Computed values

(0001) surface of ruthenium with every fcc hollow occupied by one hydrogen atom, surface Ru atom (bonded to 2 H and 9 Ru, and to Zr of the adsorbate; level with the adsorbate-free surface's top heavy atom; one of 2 alike) beside intact adsorbed Zr(NMe2)4, coverage 0.99 per nm²; r2SCAN ΔSCF on r2SCAN+rVV10 geometries (remark: its lab check passed, but had no case like this; partly dissociated, with a bond stretched by over 18%; a bond of the surface opens); core-level Ru 3d5/2 binding energy (from the Fermi level, calibrated to one measured line) 279.70 eV; core-level Ru 3d5/2 binding-energy shift (relative to the substrate's own line) -0.29 eV; initial-state part of the Ru 3d5/2 shift (relative to the substrate's own line) -0.27 eV; final-state (screening) part of the Ru 3d5/2 shift (relative to the substrate's own line) -0.02 eV